At the PBEsol level, HgAsP (#5) (-3.6% uniaxial strain along [010]) shows a maximum distance from Hg to its first-shell neighbors of 3.635 Å and an average lateral strain of 3.074 %.
At the HSE06 level, Cd5HgS3Te3 (Cm) (+1.6% biaxial strain in the (001) plane) shows a maximum distance from Hg to its first-shell neighbors of 2.788 Å and a lattice strain Δd/d0 of the (001) planes of -1.802 %.
At the HSE06 level, Hg2Zn3MgTe6 (#5) (+1.6% biaxial strain in the (001) plane) shows a maximum distance from Hg to its first-shell neighbors of 2.848 Å and a lattice strain Δd/d0 of the (001) planes of -1.927 %.
At the r2SCAN level, ordered Cd0.8Hg0.2Te0.4Se0.6 (#8) (-1.5% biaxial strain in the (100) plane) shows a maximum distance from Hg to its first-shell neighbors of 2.700 Å and a lattice strain Δd/d0 of the (100) planes of 1.417 %.
At the HSE06 level, ordered Cd0.4Hg0.4Zn0.2Se0.6S0.4 (#8) (+1% biaxial strain in the (100) plane) shows a maximum distance from Hg to its first-shell neighbors of 2.682 Å and a lattice strain Δd/d0 of the (100) planes of -1.004 %.